Simulation summary

When V_As near the HfO₂/InAs(001) interface (In-terminated InAs) (depth 5.0 Å into InAs from interface 1 (top cation-terminated InAs(001)/HfO₂ interface), bonded to 4 In) is calculated with r²SCAN (remark: one site in one model; shallow levels aren't counted), the stable charge from the valence band maximum to the conduction band minimum of InAs is 1 e.